DFT results

RPBE//rev-vdW-DF2 gives the surface step N2H4* + Cl* → NH2NH* + HCl* on an Ir(111) slab carrying 7.8 preadsorbed Cl atoms per nm² (in-plane cell area 1.03 nm²) (remark: the barrier may be too high, as the path starts above the reactants' lowest state; the layer rearranges into a higher form than its reference, and a lower one may exist; the search may have missed a lower arrangement of the layer; it binds differently on the clean surface) a ΔEa,app (covered − clean), with gas-phase reference states of 0.76 eV.
optB88-vdW//rev-vdW-DF2 gives the reaction Ru(cymene)(tmm)* + O* → Ru(cyclo[C(C(CH3)2)CHCHC(CH3)CHCH])(tmm)* + OH* on Ru(0001) precovered with 7.5 O per nm² (1.59 nm² cell, cymene: p-cymene, tmm: trimethylenemethane) (remark: the same calculation in rev-vdW-DF2 missed its lab check on clean surfaces' barriers; the clean surface's cell may differ in width; the clean surface's value is doubtful) a ΔEa,app (covered − clean), with gas-phase reference states of 0.50 eV.
r2SCAN+rVV10//rev-vdW-DF2 predicts that the reaction Si2Cl6* → 2 SiCl3* on Co/Si-terminated CoSi(100) precovered with 2.6 acac per nm² (1.56 nm² cell, acac: acetylacetonate) (remark: the same calculation in rev-vdW-DF2 missed its lab check on clean surfaces' barriers; a lower path, on which other bonds change too, may exist; the slab's lower magnetic state isn't used; it binds differently on the clean surface; the clean surface's cell may differ in width) has a ΔEa,app (covered − clean), with gas-phase reference states of 3.38 eV.
optB88-vdW//rev-vdW-DF2 gives the SiH3Cl* → SiH3* + Cl* step on Ni-terminated δ-Ni2Si(100), indexed with b < a < c, at an Si precoverage of 13.4 nm⁻² (in-plane cell area 1.05 nm²) (remark: the same calculation in rev-vdW-DF2 missed its lab check on clean surfaces' barriers; it binds differently on the clean surface) a ΔEa,app (covered − clean), with gas-phase reference states of 1.22 eV.
rev-vdW-DF2 predicts that the reaction Rh(EtCp)(chd)* → Rh(EtCp)* + chd* on Rh(111) precovered with 10.2 H per nm² (1.57 nm² cell, chd: 1,3-cyclohexadiene) (remark: this method missed its lab check on clean surfaces' barriers; DFT didn't follow the whole path; it binds differently on the clean surface) has a ΔEa,app (covered − clean), with gas-phase reference states of 0.33 eV.
r2SCAN+rVV10//rev-vdW-DF2 gives the step MoCl5* + Si* → MoCl4* + SiCl* on Si-terminated Mo3Si(110) at a pre-existing Si coverage of 8.9 per nm² (in-plane cell area 1.35 nm²) (remark: the same calculation in rev-vdW-DF2 missed its lab check on clean surfaces' barriers) a ΔEa,app (covered − clean), with gas-phase reference states of 1.18 eV.
RPBE//rev-vdW-DF2 gives the reaction IrCl3* + Si* → IrCl2* + SiCl* on Si-terminated IrSi(011) (axes b < a < c) precovered with 7.6 Si per nm² (in-plane cell area 1.57 nm²) (remark: the surface itself rearranges; the clean surface was searched harder than the layer; the clean surface's value is doubtful) a ΔEa,app (covered − clean), with gas-phase reference states of -0.57 eV.
r2SCAN+rVV10//rev-vdW-DF2 predicts that the decomposition of surface-bound CH3CH2I to surface-bound CH3CHI and H on Mo(110) with 4.5 coadsorbed N(CH3)2 per nm² (in-plane cell area 1.12 nm²) (remark: the same calculation in rev-vdW-DF2 missed its lab check on clean surfaces' barriers; the layer rearranges into a higher form than its reference, and a lower one may exist; the clean surface's value is doubtful; a reactant or product has no intact minimum; further bonds break past the saddle) has a ΔEa,app (covered − clean), with gas-phase reference states of 2.41 eV.